DFT results

We ran r²SCAN on a Zn atom (bonded to 4 O and 1 H; to 4 O without the defect; 1.74 Å from the defect) at interstitial H (charge -1; as H on metal; nearest metals Zn at 1.7 Å, Zn at 1.7 Å, Zn at 2.9 Å, In at 2.9 Å and Zn at 3.1 Å) in amorphous In-Zn oxide (In:Zn = 1:3) (remark: such values missed their lab check; a learned potential made the glass; usually not the lowest form at this charge) and found that its quadrupole coupling C_Q of ⁶⁷Zn is 24.3 MHz and its field-gradient asymmetry η is 0.79.
When a Zn atom (bonded to 4 O; to 3 O without the defect; 2.66 Å from the defect) at interstitial H (charge +1; as a hydroxyl; nearest metals Zn at 2.7 Å, Zn at 2.7 Å, Zn at 2.7 Å, Zn at 3.5 Å and In at 3.8 Å) in low-density amorphous InGaZnO4 (5.24 g/cm³) is calculated with HSE06 on r2SCAN geometries (remark: such values missed their lab check; a learned potential made the glass), the quadrupole coupling C_Q of ⁶⁷Zn is -45.1 MHz.
We ran r²SCAN on a Zn atom (bonded to 4 O at 1.87 to 2.17 Å) in amorphous indium-zinc oxide (1:1 In:Zn) (melt-quench model no. 4, without defects) (remark: such values missed their lab check; a learned potential made the glass; the sign means little, as η is near 1) and found that its quadrupole coupling C_Q of ⁶⁷Zn is 23.2 MHz and its field-gradient asymmetry η is 0.94.
When a Zn atom (bonded to 4 O; 3.53 Å from the defect) at an O vacancy holding one H (charge +1; as H on metal; the missing O was bonded to 1 Ga and 2 Zn; nearest metals Ga at 1.9 Å, Zn at 2.0 Å, Zn at 2.3 Å, In at 3.0 Å and Ga at 3.4 Å) in a-InGaZnO (In:Ga:Zn = 5:1:3) is calculated with HSE06 on r2SCAN geometries (remark: such values missed their lab check; a learned potential made the glass), the quadrupole coupling C_Q of ⁶⁷Zn is 41.0 MHz.
We ran HSE06 on r2SCAN geometries on a Zn atom (bonded to 5 O; to 4 O without the defect; 2.47 Å from the defect) at interstitial H (charge -1; as a hydroxyl; nearest metals Zn at 2.5 Å, Zn at 2.6 Å, In at 2.6 Å, In at 2.6 Å and In at 2.8 Å) in amorphous indium-zinc oxide (2:1 In:Zn) (remark: such values missed their lab check; a learned potential made the glass; it may ionize in a larger cell; metals trap two of the electrons, and in HSE06 such forms are almost never as stable as charge +1; includes a lasting rearrangement of the glass) and found that its quadrupole coupling C_Q of ⁶⁷Zn is 17.0 MHz.
We ran LAK on r2SCAN geometries on a Zn atom (neighbours O at 1.95, 1.99, 2.00, 2.07 and 2.46 Å; nearest metal Ga at 2.94 Å; 2.47 Å from the defect) at interstitial H (charge +1; as a hydroxyl; nearest metals Zn at 2.5 Å, Ga at 2.5 Å, In at 2.6 Å, In at 2.8 Å and In at 2.9 Å) in a-InGaZnO (In:Ga:Zn = 3:1:2) (remark: such values missed their lab check; a learned potential made the glass) and found that its quadrupole coupling C_Q of ⁶⁷Zn is 28.0 MHz and its field-gradient asymmetry η is 0.46.
When a Zn atom (bonded to 4 O; to 5 O without the defect; 2.73 Å from the defect) at interstitial H (charge -1; as a hydroxyl; nearest metals Zn at 2.3 Å, Ga at 2.3 Å, Zn at 2.6 Å, Zn at 2.7 Å and In at 2.7 Å) in a-InGaZnO (In:Ga:Zn = 4:2:3) is calculated with r²SCAN (remark: such values missed their lab check; a learned potential made the glass; metals trap two of the electrons, and in HSE06 such forms are almost never as stable as charge +1), the quadrupole coupling C_Q of ⁶⁷Zn is 35.1 MHz and the field-gradient asymmetry η is 0.32.
When a Zn atom (bonded to 4 O; 3.15 Å from the defect) at an O vacancy holding one H (charge +1; as H on metal; the missing O was bonded to 4 In and 1 Zn; nearest metals Zn at 1.9 Å, In at 2.4 Å, In at 2.6 Å, In at 2.8 Å and In at 2.8 Å) in amorphous indium-zinc oxide (5:1 In:Zn) is calculated with HSE06 on r2SCAN geometries (remark: such values missed their lab check; a learned potential made the glass), the quadrupole coupling C_Q of ⁶⁷Zn is -22.8 MHz.